AuZnP3 (C2/m) by GGA-PBEsol -> shortest bond length from Au to its first coordination sphere 2.330 angstrom, maximum first-shell Au–neighbour separation r_max 2.330 angstrom
monoclinic Au₃Ag₂Sn (C2/m) by GGA-PBEsol -> shortest bond length from Au to its first coordination sphere 2.818 angstrom, maximum first-shell Au–neighbour separation r_max 3.043 angstrom
monoclinic LiAuI₄ (P2₁/c) by PBE+D3(BJ) -> shortest bond length from Au to its first coordination sphere 2.665 angstrom, maximum first-shell Au–neighbour separation r_max 2.690 angstrom
monoclinic La₂PtAuAl₆ (Cm) by GGA-PBEsol -> shortest bond length from Au to its first coordination sphere 2.492 angstrom, maximum first-shell Au–neighbour separation r_max 2.560 angstrom
monoclinic Au₃PdSn₄ (P2/m) by GGA-PBE -> shortest bond length from Au to its first coordination sphere 2.848 angstrom, maximum first-shell Au–neighbour separation r_max 2.976 angstrom
monoclinic Au₃Ag₂In₂Bi₃ (C2/m) by GGA-PBEsol -> shortest bond length from Au to its first coordination sphere 2.745 angstrom, maximum first-shell Au–neighbour separation r_max 3.200 angstrom
monoclinic AuCu₅Sn₆ (C2/m) by GGA-PBEsol -> shortest bond length from Au to its first coordination sphere 2.549 angstrom, maximum first-shell Au–neighbour separation r_max 2.807 angstrom